Computed values

DFT (r2SCAN) run on ordered NaCaBr1.5Cl1.5 (P1, #1) finished: computed E_g = 5.56 eV
vdW-DF-cx run on tin antimonide (SnSb) (P-3m1, #164) finished: magnetic moment per atom = 0.00 μ_B/atom
r2SCAN+D4, averaged at 300 K run on CuHgSCl (Pmma) finished: direction-averaged hole mass = 1.14 m0
r2SCAN+rVV10 run on Se5Sn3Te (P31m, #157) finished: magnetic moment per atom = 0.00 μ_B/atom
DFT (r2SCAN) run on CaPd2Sn intermetallic (Fm-3m, #225) finished: density ρ = 8.12 g/cm^3, E_compound − E_competing phases = 64 meV/atom, E_coh = 4.09 eV/atom, density of states at the Fermi energy = 0.44 per eV per atom
DD-r2SCANH with spin-orbit coupling run on lead orthosilicate (Pb2SiO4) (C2, #5) finished: computed E_g = 5.24 eV
r2SCAN, for the best-conducting or the mean polarisation run on AsSbSrZn (P4/nmm, #129) (remark: above a zero of ε1 at 1.98 eV that is too damped to count) finished: lowest plasmon energy for the most conductive or the average polarisation = 13.91 eV
DFT (r2SCAN) run on zinc-blende germanium carbide finished: density ρ = 5.90 g/cm^3, E_coh = 5.38 eV/atom
DFT-PBEsol run on scandium(III) selenide (Sc2Se3) (R-3, #148) finished: electronic contribution to the dielectric constant = 10.35, min. optical phonon freq. (Γ point) = 91 cm⁻¹, top of the phonon spectrum at Γ with the LO–TO correction applied = 313 cm⁻¹, largest principal value of Z*(Sc) = 7.49 e, maximum principal refractive index n_max = 3.25
DFT (r2SCAN) run on L10 PtZn finished: density ρ = 15.29 g/cm^3, E_coh = 4.21 eV/atom, density of states at the Fermi energy = 0.21 per eV per atom
DFT (r2SCAN) run on B3LaN4 (P-62c, #190) (remark: without LO-TO splitting) finished: ω_max(Γ) = 1203 cm⁻¹
evGW0 run on scandium aluminum tantalum oxide ScAlTa2O8 (Cm, #8) finished: computed E_g = 6.46 eV
DFT (r2SCAN) run on calcium metatantalate (CaTa2O6) (Pnma, #62) finished: CBM effective mass = 1.54 m0
DFT (r2SCAN) run on InPb2Bi intermetallic (P4/mmm, #123) finished: enthalpy of formation = 0.03 eV/atom
r2SCAN+rVV10 run on Pt3HgTl2 intermetallic (P6/mmm, #191) finished: density ρ = 15.61 g/cm^3, E_coh = 4.09 eV/atom, density of states at the Fermi energy = 0.382 per eV per atom
DFT (r2SCAN) run on technetium hydride Tc4H3 (Fd-3m, #227) finished: density ρ = 10.25 g/cm^3, E_coh = 4.50 eV/atom, density of states at the Fermi energy = 0.648 per eV per atom